Calculated properties

| crystal | symmetry | system | functional | remark | result |
|---|---|---|---|---|---|
| rutile GeO2 | P42/mnm | Si on Ge's site next to a vacancy of Ge, charge -3, spin 1/2, about C1 symmetry, nucleus: Ge with 6 O at 1.88 to 1.93 Å, 3.16 Å from the atom with the most spin | PBEsol on HSE06 geometries | - | ⁷³Ge quadrupolar coupling constant 15.5 MHz; N↑ − N↓ in the atom's Voronoi cell -0.001 electrons |
| (2×1) Ge(100) with one chlorine atom chemisorbed on each atom of the surface dimers | - | etch step (*Ge)2(*GeCl)GeCl + H2O(g) → (*Ge)2GeCl(OH) + *GeHCl (H2O breaking the Ge-Ge dimer bond), cell area 1.28 nm² | transition-state theory on HSE06-D3(BJ)//r2SCAN+rVV10 | r2SCAN+rVV10 missed its lab check on barriers | log base 10 of the per-second reaction rate constant of the adsorbed species at 25 °C -11.9; log base 10 of the per-second reaction rate constant of the adsorbed species at 250 °C -1.7; log base 10 of the per-second reaction rate constant of the adsorbed species at 600 °C 3.8 |